Formula & Space group & System & Functional & Remark & Result \\
\hline
AlGaTe3 & Cc & - & r2SCAN+rVV10 & - & average volume per atom 31.4 Å3/atom \\
Ni2Pd(013) & Immm & - & r2SCAN & - & work function 4.72 eV \\
AgGaSe4Zn2 & I-42m & - & HSE06 & - & calculated direct gap E_g^dir 1.84 eV \\
C2N3Zr8(001) & C2/m & - & r2SCAN & - & work function 3.74 eV \\
Ge2Te3 & P-1 & carriers: electrons & HSE06 with spin-orbit coupling where it matters, over all directions & - & electron band mass 0.52 m_0 \\
Ga2InN3 & Cmc21 & - & ensemble Monte Carlo (on r2SCAN's valleys corrected by HSE06) & - & drop in electron drift velocity from its peak to its value at twice the peak field 31 %; electron v_d,max 3.40 10⁷ cm/s; field required for 90% of maximum electron velocity 93 kV/cm; MC-simulated electron mobility μ_n along the applied field 2500 cm2/V·s; field E_p at the maximum of the electron velocity-field characteristic 140 kV/cm; mean electron energy ⟨E⟩ (F = 300 kV/cm) 1.747 eV \\
Mg2CdTeSe2 & Cmc21 & - & r2SCAN & - & average volume per atom 29.2 Å3/atom \\
GeLa & Cmcm & - & r2SCAN & - & average volume per atom 27.0 Å3/atom \\
GaLaSn & Cmcm & - & r2SCAN & - & principal plasma energy ratio ħω_p,mid/ħω_p,max 0.90; solar absorptance of a flat surface 43 %; visible light transmittance of a film 10 nm thick 34 %; plasmonic FOM (−Re ε/Im ε) at 633 nm 0.05; spectral reflectance at 633 nm 49 %; polarization contrast in reflectance at 633 nm 18 points \\
AsOTmZn & P4/nmm & - & r2SCAN & - & ΔE_f -2.07 eV atom⁻¹ \\
ScAg2In & Fm-3m & - & r2SCAN & - & v_F (rms) 6.48 10⁵ m/s; intraband plasma frequency for a-axis polarisation 4.74 eV; b-axis plasma frequency 4.74 eV; c-axis plasma frequency 4.74 eV \\
As2NiU & P4/nmm & - & r2SCAN & - & D_calc 10.14 g/cc; energy above the convex hull of competing phases 20 meV per atom; atomisation energy per atom 4.73 eV atom⁻¹; N(E_F) 0.58 per eV per atom \\
Ba3O7Sr4 & Immm & - & HSE06, of the electrons alone, at long wavelengths & - & optical birefringence 0.005; refractive index (RI) 1.877 \\
TiNi2 & Fd-3m & - & r2SCAN & the magnetic order is undecided & net magnetization 0.04 μB per atom \\
CuInCr4S8 & F-43m & - & Boltzmann equation in r2SCAN & - & relative coherence contribution to the lattice thermal conductivity at 300 K (BTE, r2SCAN) 2.00 %; average phonon broadening relative to mode frequency at 300 K from the BTE with the r2SCAN functional 0.80 % \\
Al2NbTi3 & P-3m1 & - & r2SCAN+rVV10, for the best-conducting or the mean polarisation & above a zero of ε1 at 0.80 eV that is too damped to count & energy of the first plasmon for the polarisation of highest conductivity or averaged over polarisations 6.62 eV \\
Hf5N6Y & C2/m & - & r2SCAN, harmonic & - & r²SCAN maximum phonon frequency ω_max 553 cm^-1; lowest cell-doubling phonon frequency (r2SCAN, negative if imaginary) 89 cm^-1; r2SCAN upper-to-lower edge frequency ratio of the lowest phonon band gap (1 if no gap) 1.233 \\
Y3Rh4Hg & R-3m & (11-23) surface & r2SCAN & - & surface energy 1.48 J/m² \\
Hf5TiC5 & C2/m & - & linear response in r2SCAN & - & electron-phonon mass enhancement parameter λ 0.37 \\
Ga2GeTe & I-42d & - & r2SCAN+rVV10 & - & lattice contribution to the thermal conductivity along a at 300 K (Boltzmann transport, r2SCAN functional) 11.05 W/(m·K); κ_lat,b (300 K, BTE, r2SCAN) 11.05 W/(m·K); c-axis phonon thermal conductivity κ_ph at T = 300 K (Boltzmann transport equation, r²SCAN meta-GGA) 9.56 W/(m·K); phonon mean free path at which the normalized cumulative κ_L reaches 0.5 (BTE with r2SCAN, T = 300 K) 90.9 nm; lattice contribution to the thermal conductivity at 300 K (directional average, single isotope per element, r2SCAN + BTE) 10.88 W/(m·K); 4-phonon to total scattering rate ratio for heat-carrying modes (phonon BTE, r2SCAN, 300 K) 11.0 % \\
BaO9Si3Ti & P-6c2 & - & G₀W₀@r2SCAN & - & offset of the lowest direct bandgap above the fundamental bandgap in one-shot GW before excitonic corrections 0.03 eV \\
Y2CuGe4 & Amm2 & - & r2SCAN+rVV10, from the optical spectrum & - & ħω_p (Drude) 4.04 eV \\
As2GeSc3 & Immm & - & r2SCAN & - & v_F (rms) 5.84 10⁵ m/s; intraband plasma frequency for a-axis polarisation 4.30 eV; b-axis plasma frequency 3.72 eV; c-axis plasma frequency 3.22 eV \\
As4NaO12Y & C2/c & - & r2SCAN+rVV10 & - & ΔE_f -1.81 eV atom⁻¹ \\